Calculated properties

[HSE06 hybrid DFT] orthorhombic Sc5AsSe4 (Immm), neutral arsenic-on-selenium antisite (site 1 of 2), 30-site supercell: density of states within about 0.4 eV of the Fermi level = 0.430 states/eV per atom
[GGA-PBEsol] tetragonal Ti4MoRh11 (P4/mmm), intermediate pair: density of states within about 0.4 eV of the Fermi level = 0.885 states/eV per atom, interaction energy of the pair (negative for attraction) = 0.107 eV
[r²SCAN+D3(BJ)-ATM+SOC] hexagonal Ca2Mg3Ir (P63/mmc): density of states within about 0.4 eV of the Fermi level = 0.564 states/eV per atom
[HSE06 hybrid DFT] hexagonal TiPdIn (P63/mmc), neutral indium-on-titanium antisite, 36-site supercell: density of states within about 0.4 eV of the Fermi level = 0.496 states/eV per atom